Computed values

crystal  symmetry  case  functional  result
Gd2Ni2O5(102)  P4/mmm  -  r2SCAN+U  E_surf 0.54 J m-2
Ba3Ni2O5  Cmce  -  r2SCAN+U  crystallographic density Dx 5.76 g/cc; formation energy with respect to competing phases 133 meV atom⁻¹
AlSnAsO4  Pnnm  no spin  r2SCAN+rVV10  E_f -2.10 eV atom⁻¹
Hf3Fe2CuSn3  P-62m  -  PBEsol  crystallographic density Dx 11.39 g/cc; formation energy with respect to competing phases 49 meV atom⁻¹; density of states at the Fermi level 0.45 per eV per atom
CaCu3GeTc3O12  R-3  -  r2SCAN+U  crystallographic density Dx 6.38 g/cc; formation energy with respect to competing phases 15 meV atom⁻¹
TlCuO2  R-3m  -  r2SCAN  incompressibility 107 GPa
Cr2GeB(10-10)  P6_3/mmc  -  r2SCAN  work function 4.59 eV
Cu3GaSe3  Cm  -  r2SCAN  incompressibility 70 GPa